{"formula": "Na4LiI5", "sg": "Immm", "xc": "r2SCAN", "formation energy from the elements [eV atom⁻¹]": -1.57}
{"formula": "In2CCl2", "sg": "P-3m1", "xc": "r2SCAN", "formation energy from the elements [eV atom⁻¹]": -0.31}